With LAK on r²SCAN geometries, we obtain for an O atom (bonded to 2 Ga and 2 Zn; 3.48 Å from the defect) at an O vacancy (charge 0; the missing O was bonded to 2 In, 1 Ga and 1 Zn; nearest metals In at 1.9 Å, Zn at 2.0 Å, Ga at 2.0 Å, In at 2.1 Å and Zn at 3.3 Å) in amorphous InGaZnO4 (remark: such values missed their lab check; a learned potential made the glass; the sign means little, as η is near 1) a quadrupole coupling C_Q of ¹⁷O of -3.30 MHz.